rev-vdW-DF2 run on Al₃B₂InN₆ [Cm, no. 8], lattice parameters set to GaAl₃B₂N₆ values finished: theoretical band gap = 1.20 eV
DFT-LDA run on GeMoSi [Cmcm, no. 63], under biaxial strain of +2% in the (010) plane, other dimensions fixed (remark: doubtful) finished: density of states within about 0.2 eV of the Fermi energy = 0.156 states/eV per atom
r²SCAN+D3(BJ) run on BiSbSeTe₂ [P1, no. 1], [100]–[001] shear strain: +4.5% finished: theoretical min. direct gap = 0.395 eV
PBE+D3 run on AuCl₆Cs₂Na [I4/mmm, no. 139], external pressure of 6 GPa finished: electron effective mass m* = 0.72 m_0
DFT (PBEsol) run on BiS₃Sb, two-dimensional (2D) nanosheet, +0.8% in-plane biaxial strain finished: ⟨dNN⟩ = 2.730 Å, thickness d from the bottommost to the topmost atom = 6.475 Å, shortest Bi–X distance (X in the first shell) = 2.715 Å, distance from Bi to its farthest first-shell neighbor = 2.952 Å
DFT (PBE) run on TaSe2, sheet finished: density of states within about 0.2 eV of the Fermi energy = 0.594 states/eV per atom, average in-plane Young's modulus Y2D = 76.23 N/m
DFT (PBE) run on AgLiO₆Ta₂ [R3, no. 146] finished: a-axis length = 5.421 Å, length of lattice vector c = 14.01 Å, crystallographic density Dx = 8.001 g/cm³, ⟨dNN⟩ = 2.009 Å
PET-OMAD-S (machine-learned potential) run on tetragonal HfO₂ (remark: without LO-TO splitting) finished: top zone-centre optical mode = 655 cm-1 [observed: HfO2 (monoclinic, P21/c): highest zone-centre phonon 774 cm⁻¹ (highest Raman-active mode, Raman spectroscopy)]